Simulation summary

Formula	Space group	System	Method	Remark	Result
monoclinic Sr4Cu2O7	P21/c	Cl incorporated on the O sublattice, 4e site (0.31, 0.73, 0.19)	r2SCAN with HSE06 band edges	further charges may be stable	PL FWHM (300 K, hole capture, initial charge 0) 0.34 eV
wurtzite ZnS	P63mc	native Zn interstitial	DD-RSH-CAM	further charges may be stable	PL FWHM (300 K, hole capture, initial charge +1) 0.49 eV